Calculated properties

With r²SCAN+U, we obtain for NiO6TeTi (P-31c, trigonal) a mean Bader charge (Ni) of 1.45 e, a mean Bader charge (Ti) of 2.39 e, a mean Bader charge (Te) of 3.43 e and a mean Bader charge (O) of -1.21 e.